Computed values

Task: estimate the LAK on r²SCAN geometries result for an In atom (neighbours O at 2.05, 2.10, 2.15, 2.17 and 2.37 Å; nearest metal Ga at 3.03 Å; 4.1 Å from the defect) at an O vacancy holding one H (charge 0; as H on metal; the missing O was bonded to 1 In, 1 Ga and 1 Zn; nearest metals Zn at 1.7 Å, In at 2.0 Å, Ga at 2.4 Å, Ga at 3.4 Å and Ga at 3.6 Å) in a-InGaZnO<sub>4</sub> (cooling rate 3 K/ps) (remark: a learned potential made the glass; this form is never the stable one in HSE06).
Answer: net s spin on the atom (in its PAW sphere) 0.001 electrons, net p spin on the atom (in its PAW sphere) -0.001 electrons and net d spin on the atom (in its PAW sphere) 0.000 electrons